DFT results

| Compound | Symmetry | Case | Method | Remark | E_f [eV atom⁻¹] | expt. |
|---|---|---|---|---|---|---|
| Ir3S8 | #148 | - | PET-MAD-S 1.6 (machine-learned potential) | - | -0.48 | - |
| Cd3MgS3Se | #8 | - | HSE06 hybrid DFT | - | -0.96 | - |
| AuGaNi2 | #51 | - | TM | doubtful: it includes the strain energy of another functional's geometry | -0.25 | - |
| Cu3STe3V | #160 | - | PET-OMAD-S+D3(BJ) (machine-learned potential) | - | -0.21 | - |
| Hf3O2Zr | #12 | - | r2SCAN meta-GGA | - | -1.90 | - |
| Cu2Nb8O21 | #12 | - | DFT (PBEsol) | - | -2.49 | - |
| CrF5K2O | #63 | - | DFT-LDA | doubtful: it includes the strain energy of another functional's geometry | -2.77 | - |
| SrYAuSe3 | P21/m | - | HSE06 hybrid DFT | - | -1.67 | - |
| HfNbSe3Te | #6 | - | rVV10 | - | -0.87 | - |
| As2In5P2Sb | #8 | - | mBEEF | doubtful: it includes the strain energy of another functional's geometry | -0.27 | - |
| Al2B3In3P8 | #16 | - | r2SCAN meta-GGA | - | -0.20 | - |
| CoTaTe2 | #14 | free-standing 2D crystal, 1 layer | r2SCAN+rVV10 | doubtful: it includes the strain energy of another functional's geometry | -0.23 | - |
| BeTe5Zn4 | #82 | - | HSE06 hybrid DFT | - | -0.58 | - |
| CaCl8SrZn2 | #82 | - | MS0 | - | -1.90 | - |
| Al5As2N3 | #5 | - | DFT (PBEsol) | - | -0.83 | - |
| Al5As4GaSb2 | #3 | - | optB88-vdW | doubtful: it includes the strain energy of another functional's geometry | -0.43 | - |
| LaN3NbZr | #11 | - | WC | doubtful: it includes the strain energy of another functional's geometry | -1.80 | - |
| MgTi2Zr3 | #123 | - | OFR2 | doubtful: it includes the strain energy of another functional's geometry | 0.03 | - |
| V3C | Pmmn | - | HSE06 hybrid DFT | doubtful: it includes the strain energy of another functional's geometry | -0.45 | - |
| CoSe (cobalt(II) selenide) | #166 | - | rMS-RPBEl | doubtful: it includes the strain energy of another functional's geometry | -0.05 | CoSe (P63/mmc): formation enthalpy -14.6 kcal/mol, or -0.317 eV/atom (298 K) |
| AgCa4CuN2 | #38 | - | MACE-MPA-0 (machine-learned potential) | - | -0.58 | - |
| CGe4Si4Sn | #1 | - | WC | doubtful: it includes the strain energy of another functional's geometry | 0.12 | - |
| Fe4Ga2InMgRu8 | #139 | - | DFT (PBEsol) | - | 0.05 | - |
| Ag2AuF6Ga | #12 | - | r2SCAN meta-GGA | - | -1.79 | - |